When a neutral sulfur vacancy in trigonal Ra4CuAsS3 (No. 164) is calculated with r²SCAN, the change of the net moment by a vacancy is 0.96 μB. We ran r²SCAN on a neutral manganese vacancy in tetragonal Mn2Co5Si12 (No. 123) and found that its change of the net moment by a vacancy is 0.00 μB. We ran r²SCAN on a neutral nitrogen vacancy in tetragonal ZnIn2Ga4SnN8 (No. 81) and found that its change of the net moment by a vacancy is 0.00 μB. We ran r²SCAN on a neutral Se vacancy in TlYSe2 (R-3m) and found that its change of the net moment by a vacancy is 0.00 μB. We ran r²SCAN on a neutral zinc vacancy in triclinic Li16Zn8Al16Se37S2 (No. 1) and found that its change of the net moment by a vacancy is 0.00 μB. We ran r²SCAN on a neutral Fe vacancy in ScFePt2 (I4/mmm) and found that its change of the net moment by a vacancy is -2.63 μB. When a neutral Fe vacancy in VFePt2 (Pmmn) is calculated with r²SCAN, the change of the net moment by a vacancy is -2.28 μB. We ran r²SCAN on a neutral scandium vacancy in tetragonal ScGeSe (No. 129) and found that its change of the net moment by a vacancy is 0.00 μB.